Computed values

When Cr on Ti's site in tetragonal SrTiO3 [I4/mcm] (net spin 1 μB at charge +1 and 2 μB at charge 0) is calculated with DFT (r2SCAN) (remark: depends on the cell's size; may include a distortion of the host itself), the mass-weighted atomic displacement between the relaxed +1 and 0 charge states is 3.65 amu^½ Å and the maximum ionic displacement between the +1 and 0 charge states is 0.19 Å.

When AlH₂(acac)(ads) → AlH₂(ads) + acac(ads) on Ir(111) (acac: acetylacetonate) is calculated with harmonic transition-state theory on RPBE//rev-vdW-DF2 (remark: a bond is so stretched that an adsorbate may be little more than its pieces; the barrier may be far too high, as the path may not begin at the reactant's lowest pose), the log10 kf(200 °C) in s⁻¹ is -24.3, the log10 kf(300 °C) in s⁻¹ is -18.1, the log10 kf(400 °C) in s⁻¹ is -13.7 and the log10 of the site-normalized backward rate constant in s⁻¹ at unit coverages, 300 °C is 2.9.

When the gas-phase dissociation TeMePh⁺ → TeMe + Ph⁺ is calculated with ωB97M-V//ωB97X-D3(BJ) (remark: not checked against measurements), the D(0 K) is 3.27 eV.

We ran hybrid DFT (HSE06) on indium-site palladium (Pd_{In}) in cubic In₃AlAs₄ [#215] (an ordered alloy, with the pure elements as reservoirs) (remark: a hybrid suits this metal reservoir poorly; not checked against measurements) and found that its midgap formation energy is 1.66 eV, its ground-state defect charge for EF − EV = Eg/2 is 0.00 e, its E_form at the VBM (q = +1) is 1.55 eV, its E_form at the VBM (q = 0) is 1.66 eV and its E_form at the VBM (q = -1) is 2.18 eV.

We ran HSE06 ΔSCF on r2SCAN geometries on a Ga atom (with a share of the trapped electrons; neighbours O at 1.84, 1.87 and 1.90 Å; nearest metal In at 2.65 Å; 1.56 Å from the defect) at an O vacancy with one H 2.6 Å away (charge -1; as H on metal; the missing O was bonded to 1 In, 1 Ga and 2 Zn; the metals nearest to the vacant site are Ga at 1.6 Å, In at 1.7 Å, Zn at 2.2 Å, Zn at 2.3 Å and Zn at 3.6 Å) in amorphous In-Ga-Zn-O (In:Ga:Zn = 2:1:1) (remark: not checked against measurements; a learned potential made the glass; metals trap two of the electrons, and in HSE06 such forms are almost never as stable as charge +1; without the cell's charged background, about 0.2 eV higher per unit of positive charge) and found that its Ga 2p core-level binding energy shift relative to the Ga average in the defect-free film is -0.51 eV.

We ran PBEsol ΔSCF on r2SCAN geometries on the lithium-carbon pair (Liᵢ–C_{O}) in monoclinic HfO₂ (charge +1, on the O site with 4 Hf at 2.14 to 2.25 Å, atom: Hf with 6 O at 2.05 to 2.28 Å, 1 C at 2.13 Å and 1 Li at 2.81 Å, 2.1 Å from the defect) (remark: such values missed their lab check, which had only other elements; the frozen core may make Hf's shifts 10 to 20% too large) and found that its Hf 4f BE shift vs. pristine crystal is -0.54 eV.

We ran r2SCAN on r2SCAN+rVV10 geometries on a free-standing (100) film of 6 cation layers cut from body-centred tetragonal (P42/mnm) ZnO (indexed on a 5.5 × 5.5 × 3.3 Å cell, 2×1 cell, with 2 HF taken up on each face per 36 Å² cell) (remark: not checked against measurements) and found that its specific surface energy (mean of both faces, relative to the crystal and free HF at 0 K) is -0.32 J/m², its E_rel (refs. bulk P63mc WZ and free HF, 0 K) is 5.7 meV per cation, its parent bulk energy referenced to wurtzite (P63mc) is 65.5 meV per cation and its adsorption energy per HF relative to the bare film (negative if favorable) is -1.216 eV.

When the third intermediate in the aqueous cleavage of the Si-O bond of Si(OH)3-OSi(CH3)3 (a cluster model of a silylated oxide or low-k film) by H3PO4 (3 further explicit waters, etchant at 1 mol/L, associative path; at this point: adduct) is calculated with B3LYP-D4/C-PCM, the distance between the central Si and the leaving O is 1.847 Å.